{"formula": "Hg2SeTe", "sg": "P3m1, no. 156", "case": "uniaxially strained by +0.75% along [1-100]", "xc": "Stillinger-Weber (force field)", "remark": "without LO-TO splitting", "highest optical phonon frequency at Γ [cm^-1]": 207}
{"formula": "ZrRhPdAg", "sg": "Pmmm, no. 47", "xc": "RPA@r²SCAN", "formation energy [eV atom⁻¹]": -0.6}
{"formula": "VHfCN", "sg": "P4/nmm", "xc": "MACE-MPA-0 (machine-learned potential)", "average volume per atom [Å3/atom]": 11}
{"formula": "Li4CdN2", "sg": "R-3m, no. 166", "xc": "DFT-LDA", "remark": "without LO-TO splitting", "highest optical phonon frequency at Γ [cm^-1]": 649}